{"formula": "hydroxylated hexagonal La2O3(0001) with 10.0 × 10¹⁴ OH per cm²", "case": "band of the O-H stretch of OH bonded to three La (the higher in wavenumber of 2 such; one mode per cell) at the reacting site before the step O-H* + O-HfCl3* → (O)2HfCl2* + HCl (earlier: HfCl4 binds at O-H and loses Cl as HCl), cell area 1.2 nm²", "xc": "r2SCAN+rVV10", "remark": "such values missed their lab check in r2SCAN+rVV10; one of several forms of this termination", "vibrational frequency in the harmonic approximation [cm-1]": 3802, "anharmonic frequency (Morse estimate) [cm-1]": 3615, "harmonic wavenumber after deuteration (H → D) [cm-1]": 2768}
{"formula": "thermal ALD of Cu on Cu(111) from [CuCl]3, then AlH3(N(CH3)3)", "case": "doses: 10 Pa for 2 s then 100 Pa for 10 s, with 5 s purges", "xc": "a mean-field microkinetic model on optB88-vdW//rev-vdW-DF2 (worse than guessing on published processes)", "remark": "this model missed its lab check; growth may be false or begin too cold, as the functionals may put it too far downhill; the cycles deposit an excess of the co-reactant's metal, off the film's composition, with solid CuAl favoured; the co-reactant alone keeps depositing its own metal; the cycles swing, perhaps falsely, and their mean is taken", "net Cu loading per cycle at T = 100 °C [atoms/nm²]": 11}